{"formula": "Pd₆AuSb₂ (palladium gold antimonide)", "sg": "No. 12", "case": "neutral Sb monovacancy (V_Sb), 36-atom supercell", "xc": "r²SCAN", "average outward relaxation of the first-neighbor shell around the defect [angstrom]": -0.058, "greatest distance moved by any host atom [angstrom]": 0.525}
{"formula": "CrZr₂TaC₄ (chromium zirconium tantalum carbide)", "sg": "No. 65", "case": "neutral C monovacancy (V_C) (next to 1 Cr, 1 Ta and 4 Zr), 32-atom supercell", "xc": "r²SCAN", "average outward relaxation of the first-neighbor shell around the defect [angstrom]": 0.075, "greatest distance moved by any host atom [angstrom]": 0.165}
{"formula": "W-Mo-Pt-Al compound WMoPtAl₉", "sg": "No. 149", "case": "neutral Al monovacancy (V_Al) (site 2 of 4), 36-atom supercell", "xc": "r²SCAN", "average outward relaxation of the first-neighbor shell around the defect [angstrom]": -0.030, "greatest distance moved by any host atom [angstrom]": 0.174}
{"formula": "MgZn₂Te₃ (magnesium zinc telluride)", "sg": "No. 36", "case": "neutral Te monovacancy (V_Te) (site 3 of 3), 24-atom supercell", "xc": "HSE", "average outward relaxation of the first-neighbor shell around the defect [angstrom]": -0.232, "greatest distance moved by any host atom [angstrom]": 0.953}
{"formula": "IrPdGe₂ (iridium palladium germanide)", "sg": "No. 31", "case": "neutral antisite Ge on the Pd sublattice (Ge_Pd), 32-atom supercell", "xc": "r²SCAN", "average outward relaxation of the first-neighbor shell around the defect [angstrom]": 0.030, "greatest distance moved by any host atom [angstrom]": 0.186}
{"formula": "CuAlSeTe", "sg": "I212121", "case": "neutral Se vacancy, 32-atom cell", "xc": "r²SCAN", "average outward relaxation of the first-neighbor shell around the defect [angstrom]": 0.147, "greatest distance moved by any host atom [angstrom]": 0.751}
{"formula": "Ca-Pt-Zn-Ga compound Ca₂Pt₄Zn₃Ga", "sg": "No. 115", "case": "neutral antisite Ga on the Pt sublattice (Ga_Pt) (site 1 of 3), 30-atom supercell", "xc": "r²SCAN", "average outward relaxation of the first-neighbor shell around the defect [angstrom]": 0.024, "greatest distance moved by any host atom [angstrom]": 0.116}
{"formula": "Cs2ZrO3", "sg": "Cmcm", "case": "neutral O vacancy (6-fold site), 36-atom cell", "xc": "GGA-PBEsol", "average outward relaxation of the first-neighbor shell around the defect [angstrom]": 0.083, "greatest distance moved by any host atom [angstrom]": 0.156}
{"formula": "Fe5Co2Ni", "sg": "I4/mmm", "case": "neutral Fe vacancy (next to 8 Fe), 32-atom cell", "xc": "r²SCAN", "average outward relaxation of the first-neighbor shell around the defect [angstrom]": -0.071, "greatest distance moved by any host atom [angstrom]": 0.071}
{"formula": "Sc-Ir-Pd-Zn compound Sc₄Ir₂PdZn", "sg": "No. 166", "case": "neutral Zn monovacancy (V_Zn), 32-atom supercell", "xc": "r²SCAN", "average outward relaxation of the first-neighbor shell around the defect [angstrom]": -0.080, "greatest distance moved by any host atom [angstrom]": 0.081}
{"formula": "LaAuSTe", "sg": "Pbcm", "case": "neutral Au vacancy, 32-atom cell", "xc": "r²SCAN", "average outward relaxation of the first-neighbor shell around the defect [angstrom]": -0.136, "greatest distance moved by any host atom [angstrom]": 0.252}
{"formula": "Ti-Pd-Au compound Ti₆PdAu", "sg": "No. 200", "case": "neutral Ti monovacancy (V_Ti), 32-atom supercell", "xc": "r²SCAN", "average outward relaxation of the first-neighbor shell around the defect [angstrom]": -0.023, "greatest distance moved by any host atom [angstrom]": 0.351}